DFT results

Within r²SCAN, ordered ZnSe₀.₂₅S₀.₇₅ [R3m] is found to have a shear modulus of 34 GPa and a Young's modulus of 89 GPa.
Bi₃V₁₆O₃₂ [P1] was studied in r²SCAN+U, where its shear modulus equals 64 GPa and its Young's modulus equals 169 GPa.
CuHgTe2 [I-42d] was studied in r²SCAN+rVV10, where its shear modulus equals 11 GPa and its Young's modulus equals 30 GPa.
Within r²SCAN, elpasolite Rb₂NaAlF₆ is found to have a density of 3.93 g/cm³, an energy above competing phases of -46 meV/atom and a cohesive energy of 4.60 eV/atom.
A (0001) slab of Ti₂Co₃Sn₂ [R3m] was studied in r²SCAN, where its surface energy equals 1.67 J/m2.
Sc2GeTe4 [C2/m] was studied in HSE, where its computed least direct gap equals 1.58 eV.
Y₄FeGe₈ [Pmm2] was studied in r²SCAN, where its density equals 6.18 g/cm³, its energy above competing phases equals 38 meV/atom, its cohesive energy equals 4.62 eV/atom and its states at Fermi level equals 0.38 per eV per atom.
sodalite-type Sr₄Al₆O₁₂S was studied in diffusion Monte Carlo on cohesion (with LDA's fixed nodes), where its cohesive energy by diffusion Monte Carlo equals 6.09 eV per atom.
Within r²SCAN, NaC6H3O4N2·2H2O [P-1] is found to have a computed band gap of 3.12 eV.
Hf6Fe16Si7 [Fm-3m] was studied in r²SCAN, where its net moment equals 0.00 μB/atom.
Within rev-vdW-DF2, HfSb [Cmcm] is found to have a net moment of 0.00 μB/atom.
Within r²SCAN+U, Sr₂MnReO₆ [C2/m] is found to have an energy of formation of -2.58 eV/atom.
Within r²SCAN, Sc₂TeO₆ (scandium tellurate) [P321] is found to have an energy of formation of -2.70 eV/atom.
Within r²SCAN, a (001) slab of HgMoO₄ (mercury(II) molybdate) [I4₁/a] is found to have a surface energy of 0.42 J/m2.
Within HSE, pyrite-type ZnSe2 [Pa-3] is found to have a bulk modulus in HSE06 of 64.4 GPa, a shear modulus in HSE06 of 30 GPa and a Young's modulus in HSE06 of 77 GPa.
Hf4AlC3 [P63/mmc] was studied in r²SCAN, where its density equals 11.07 g/cm³, its energy above competing phases equals 0 meV/atom, its cohesive energy equals 7.43 eV/atom and its states at Fermi level equals 0.16 per eV per atom.